Simulation summary

rhombohedral AmRa₂B₆O₁₂ (space group R-3)
functional: r2SCAN
net magnetization: 0.33 μ_B/atom